Crystal & Space group & System & Functional & Remark & Result \\
\hline
sodium scandium aluminum sulfide Na2ScAlS4 & #10 & - & r2SCAN & - & theoretical band-gap energy 2.0 eV \\
calcium mercury oxide CaHgO2 & #166 & - & r²SCANh & - & formation enthalpy -1.9 eV per atom \\
magnesium beryllium telluride MgBe7Te8 & #198 & - & r²SCAN+rVV10 & - & formation enthalpy -0.5 eV per atom \\
Ag6PbSnGe6Si2P12 & #8 & pair: Ge Sn & a learned potential, in random cells that it relaxed and DFT didn't & - & E_ord (MLIP energies, cells relaxed with the MLIP and not DFT) 9 meV/atom \\
intermetallic ZrCuZn2(331) surface & #225 & - & r2SCAN & - & surface energy σ 1.5 J/m2 \\
Co3Mn7O11 & P1 & - & Boltzmann equation in r²SCAN+U & without scattering by spins & κL,max/κL,min at 300 K from the r²SCAN+U phonon BTE 1.28; lowest directional κL at 300 K (r2SCAN+U, phonon BTE) 3.29 W/(m K); average κ_lat (r2SCAN+U, 300 K) 3.68 W/(m K) \\
TaReP2 & P-6m2 & - & r2SCAN & - & crystallographic density Dx 12.04 g/cm^3; E_hull (compound itself excluded from the hull) 157 meV/atom; cohesive energy (E_coh) 6.12 eV per atom; density of states at the Fermi level 0.49 per eV per atom \\
vanadium chromium manganese silicide V2CrMnSi & #160 & - & r2SCAN & - & theoretical band-gap energy 0.2 eV \\
potassium barium oxide KBa3O2 & #59 & (011) face & r2SCAN & - & surface energy σ 0.2 J/m2 \\
intermetallic Mn4CoNi3 & #229 & - & r2SCAN & - & formation enthalpy -0.3 eV per atom \\
gold indium oxide Au3InO6 & #12 & temperature: 900, bands: hse06, carriers: electrons, doping: 19 & r²SCAN's bands fitted to HSE06's (with spin-orbit coupling) & - & band-gap energy of the bands employed, from HSE06 with spin-orbit coupling (SOC) 2.54 eV \\
ordered Mg0.5Hg0.5Sb2 & #22 & - & HSE06 & - & theoretical minimum vertical gap between the valence and conduction bands 0.69 eV \\